Pd substituting for one Ta atom at a depth of 1.3 Å in Al-terminated Al3Ta(110) was studied in BEEF-vdW on rescaled rev-vdW-DF2 geometries (remark: the same calculation in rev-vdW-DF2 missed its lab check on pure metals), where its substitution energy of Pd for Ta relative to bulk Pd and bulk Ta equals 0.13 eV and its solute segregation energy (zero at the corresponding site 4.0 Å deep, negative where this site is more stable) equals 0.07 eV.
An F atom (in ClF; bonded to Cl; accepting an H bond from O) of reacted ClF3 (split into ClF2O (with O from the slab, on In) and F (on In)) on amorphous InGaZnO4 with a surface OH density of 6.9 nm⁻² (areal coverage of 0.86 per square nanometer) was studied in r2SCAN ΔSCF on r2SCAN+rVV10 geometries (remark: not checked against measurements; one small patch, and a learned potential made the glass; the surface is metastable, as it has a lower form; other products may be lower), where its F 1s initial-state CLS relative to the F bonded to Cl in the free ClF3 molecule, mean of 3 such atoms equals -1.83 eV.